Computed values

* Fe₄N (tetrairon nitride) [Pm3̄m, #221], -0.5% uniaxial strain parallel to [001]: rSCAN electronic DOS in a window of about ±0.2 eV centered on the Fermi energy 0.585 states/eV per atom, spin polarization near the Fermi level -68.60 %, maximum local spin moment 3.042 Bohr magnetons [experimental value: unstrained Fe4N (Pm-3m): ordered moment 3 μB (for Fe, corner site)]
* Zr₂CN [R3̄m, #166]: rSCAN electronic DOS in a window of about ±0.2 eV centered on the Fermi energy 0.252 states/eV per atom
* Mo2Pt3Pd [Pmm2], +1% biaxial strain in the (001) plane: r²SCAN electronic DOS in a window of about ±0.2 eV centered on the Fermi energy 0.599 states/eV per atom
* SrHfPt₂Ga₂ [Imm2, #44], at 0.5 GPa: r²SCAN electronic DOS in a window of about ±0.2 eV centered on the Fermi energy 0.553 states/eV per atom